## B at the coincidence interface of Mo(110) with β-Si3N4(0001), one solute atom per 1.05 nm², matched at 15:2 surface cells, rotated by 19.5°, Si3N4 strained by 3.6% and 1.5%
r²SCAN results
remark: not checked against measurements; an idealized interface, with no sites tried inside the Si3N4; the fracture surfaces are metastable
energy to move a solute from an interstitial site in bulk Mo to the Mo fracture surface (negative if bound): -1.72 eV

## interfacial C at coincident Mo(110)/3C-SiC(111) (Si-terminated), 0.84 nm² of interface per solute atom, surface cell ratio 6:5, relative rotation 19.5°, residual SiC strain 2.3% / 0.2%
r²SCAN results
remark: not checked against measurements; an idealized interface, with no sites tried inside the SiC; includes a transfer of charge that parted faces wouldn't have
interstitial-solute segregation energy to the SiC fracture surface from bulk molybdenum (negative for favorable segregation): -0.69 eV

## H at the Σ13 symmetric tilt grain boundary of bcc Mo with boundary plane (510) and tilt axis [001], areal solute density 1/0.76 nm⁻²
r²SCAN results
remark: not checked against measurements
surface segregation energy from an interstitial site in bulk Mo, solute at its most stable site on either fracture surface (negative if bound): -1.41 eV

## H impurity at the Mo(110)/bcc-Ta(110) coincidence-site-lattice interface, areal solute density 1/0.63 nm⁻², commensurate 9:8 surface cells, θ = 19.5°, ε(Ta) = 1.1%, 1.1%
r²SCAN results
remark: not checked against measurements; an idealized interface, with no sites tried inside the Ta; an atom of the conductor has entered the other material
energy to move a solute from an interstitial site in bulk Mo to the Mo fracture surface (negative if bound): -1.36 eV